{"formula": "alpha-quartz SiO2", "sg": "P3221", "case": "As on Si's site next to N on O's site, charge -1, spin 1/2, about C1 symmetry, nucleus: Si with 4 O at 1.61 to 1.62 Å, 3.14 Å from the atom with the most spin", "xc": "HSE06 hybrid DFT", "remark": "this charge is never the stable one; the isotropic part lacks core polarization", "isotropic HFCC of ²⁹Si [MHz]": -24.2, "²⁹Si anisotropic HFCC A_aniso (A∥ = A_iso + 2A_aniso) [MHz]": -1.35}
{"formula": "interstitial H in amorphous InGaZnO4", "case": "168-atom sample no. 5", "xc": "HSE06 (relaxed in HSE06) + transition-state theory with r2SCAN prefactors", "remark": "a learned potential made the glass; the activation energy is too high, to judge by measurements", "common logarithm of the defect's diffusion coefficient in cm² s⁻¹, charge state +1, 100 °C": -18.0, "common logarithm of the defect's diffusion coefficient in cm² s⁻¹, charge state +1, 200 °C": -14.7, "common logarithm of the defect's diffusion coefficient in cm² s⁻¹, charge state +1, 300 °C": -12.5, "common logarithm of the defect's diffusion coefficient in cm² s⁻¹, charge state +1, 400 °C": -10.9}